According to DFT-LDA, In3 Te1 (Pnma, no. 62) has a density of electronic states g(E) within roughly 0.4 eV on either side of the Fermi level of 0.374 states/eV per atom. According to PBEsol+DMFT, neutral V_Nb (site 3 of 4) in C3 Nb4 Ta2 (Cm, no. 8) (calculated in a cell of 27 atoms) has a largest local d moment surviving at long times in the paramagnet of 0.076 μB and a largest instantaneous d-shell magnetic moment of 1.684 μB. According to r2SCAN meta-GGA, Hg1 Po1 (P3121, no. 152) has an elastic constant C13 of 12.77 GPa, an elastic constant C33 of 36.41 GPa, an elastic constant C44 of 13.03 GPa, a Voigt-Reuss-Hill Poisson ratio ν_VRH of 0.271, a longitudinal wave speed cL in a polycrystal of 1.702 km/s and a S-wave velocity of the polycrystalline material of 0.954 km/s. According to DFT (PBEsol), a neutral La vacancy in BaLaFeO4 (I4mm) (35-atom cell) has a density of electronic states g(E) within roughly 0.4 eV on either side of the Fermi level of 0.352 states/eV per atom, a spin polarization P close to the Fermi level of -44.07 %, a cell spin magnetic moment of 18.8 μB and a maximum spin magnetic moment on a single atom of 2.999 μB. According to r2SCAN meta-GGA, ordered Hg0.5Mg0.5S0.75Te0.25 (P4mm, no. 99) has a cell volume per atom of 23 Å3/atom. At the PBEsol+DMFT level, Cr1 Ta2 (I4/mmm, no. 139) shows a largest local d moment surviving at long times in the paramagnet of 0.303 μB, a largest instantaneous d-shell magnetic moment of 1.872 μB and a ratio of the quasiparticle effective mass to the band mass of 1.175. According to DFT (PBEsol), a (010)-oriented Al1 In2 N2 P1 surface (Imm2, no. 44) (film 5.0 angstroms in thickness) has a density of electronic states g(E) within roughly 0.2 eV on either side of the Fermi level of 0.211 states/eV per atom. According to vdW-DF-cx, a (001) thin film of Ag1 Fe2 S3 (thickness ≈ 11 Å, Se substituted for the outermost S) (remark: doubtful) has an electron work function of 5.1 eV. According to DFT (PBEsol), Te_Cl in C1 Cl1 La2 N3 (Cmmm, no. 65) (1 of 4 replaced) (remark: doubtful) has a cell spin magnetic moment of 0.337 μB and a maximum spin magnetic moment on a single atom of 0.136 μB. At the r²SCAN+rVV10 level, ScCr3W2 (Cm) shows an E_form of 0.4 eV per atom. According to PBEsol+SOC, La_U (next to 2 Fe and 12 Si) in Fe2 Si7 U3 (P2/m, no. 10) (1 of 6 replaced) has a density of electronic states g(E) within roughly 0.4 eV on either side of the Fermi level of 1.269 states/eV per atom, a cell spin magnetic moment of 4.417 μB, a maximum spin magnetic moment on a single atom of 1.167 μB and a maximum absolute local orbital moment of 1.722 μB. According to AM05, Hf substituting for Ti (next to 3 C) in Ti5Al2C2N (R-3m) (1 in 20) has a density of electronic states g(E) within roughly 0.4 eV on either side of the Fermi level of 0.393 states/eV per atom. According to r²SCAN-L, Bi_Si in Nb5 Si3 (P63/mcm, no. 193) (1 of 12 replaced) (remark: doubtful: the average over energy may be far from the value at the Fermi level itself, and can even change the other way) has a density of electronic states g(E) within roughly 0.4 eV on either side of the Fermi level of 0.602 states/eV per atom. According to TASK, a neutral O vacancy (site 4 of 6) in Ta2NbVO10 (Amm2) (28-atom cell) has a cell spin magnetic moment of 1.994 μB and a maximum spin magnetic moment on a single atom of 1.031 μB. At the DFT (PBEsol) level, Ag3PTe4 (Pmn21) shows a cell volume per atom of 29 Å3/atom. According to WC, As substituting for S (site 1 of 3) in hexagonal Ga2S3 (P61) (1 in 18) has a cell spin magnetic moment of 0.950 μB and a maximum spin magnetic moment on a single atom of 0.440 μB. According to HSE06 hybrid DFT, neutral V_Mn in Hf2 Ir1 Mn1 (Fm-3m, no. 225) (32-atom supercell, referenced to the pure elements) (remark: doubtful: it includes the strain energy of another functional's geometry) has a ΔEf of -0.3 eV. At the HSE06 hybrid DFT level, Sb1 Se2 Sn1 Y4 (P2/m, no. 10) shows a K0 of 66 GPa. At the r2SCAN meta-GGA level, neutral V_Sc (site 2 of 2) in Li1 Nb1 O6 Sc2 (R3, no. 146) (calculated in a cell of 40 atoms) shows a cell spin magnetic moment of 1 μB and a maximum spin magnetic moment on a single atom of 0.765 μB. According to BEEF-vdW, ordered LaCuAs0.25P0.75 (Imm2, no. 44) has a density of electronic states g(E) within roughly 0.4 eV on either side of the Fermi level of 0.636 states/eV per atom. At the r2SCAN meta-GGA level, neutral Cu_i in ordered GaAs0.25Sb0.75 (P-4m2, no. 115) (32-atom supercell, referenced to the pure elements) shows a ΔEf of 1.7 eV. At the PET-MAD-S 1.6 (machine-learned potential) level, a (10-11)-oriented In1 La2 Pd6 surface (P-3m1, no. 164) (film 3.9 angstroms in thickness) shows a specific surface energy of 1.2 J/m². At the r²SCAN+D3(BJ) level, a (110)-oriented Au1 C2 Na1 surface (P4/mmm, no. 123) (film 5.3 angstroms in thickness) shows an electron affinity of 3.5 eV. At the DFT (PBEsol) level, a neutral La-on-Ir antisite in La8Ir3Te4Se (R-3m) (32-atom cell) shows a density of electronic states g(E) within roughly 0.4 eV on either side of the Fermi level of 0.766 states/eV per atom. According to DFT-LDA, a neutral Ar interstitial in BaOsFeO6 (P312) (27-atom cell) has a density of electronic states g(E) within roughly 0.4 eV on either side of the Fermi level of 0.494 states/eV per atom, a spin polarization P close to the Fermi level of -29.33 %, a cell spin magnetic moment of 0.747 μB and a maximum spin magnetic moment on a single atom of 0.941 μB. At the PET-OMAD-S (machine-learned potential) level, neutral V_Hg in Hg2 Si1 Te4 (I-42m, no. 121) (35-atom supercell, referenced to the pure elements) shows a ΔEf of 1.0 eV. At the HSE12 level, Cd_Zn (site 1 of 2) in As2 Zn1 (P21/c, no. 14) (1 of 16 replaced) shows a theoretical maximum gap around the Fermi energy of 1.071 eV and a theoretical E_LUMO − E_HOMO of 1.071 eV. Measurements on undoped As2 Zn1 (P21/c) find a band gap of 0.92 eV. At the vdW-DF2 level, a (001)-oriented Ag4 As2 Ba1 surface (P42/mnm, no. 136) (film 4.3 angstroms in thickness) shows an electron affinity of 1.5 eV. According to PET-OMat-S (machine-learned potential), the (11-20) surface of Sc2Pd3Sn2 (R3m) (4.5 Å film) has a specific surface energy of 1.0 J/m². According to MS-PBEl, a sheet of HfZrS2Te2 (C2/m) (2 layers) has a density of electronic states g(E) within roughly 0.2 eV on either side of the Fermi level of 0.131 states/eV per atom. At the r2SCAN meta-GGA level, neutral Vac_Cu in A-site-ordered perovskite YV4Cu3O12 (calculated in a cell of 40 atoms) (remark: doubtful) shows an average nearest-neighbor outward relaxation at the defect site of 0.136 Å and a maximum change in position of a host atom of 0.136 Å. According to DFT-LDA, a (001)-oriented As1 Ti2 surface (I4/mmm, no. 139) (film 7.0 angstroms in thickness) has a density of electronic states g(E) within roughly 0.2 eV on either side of the Fermi level of 1.310 states/eV per atom.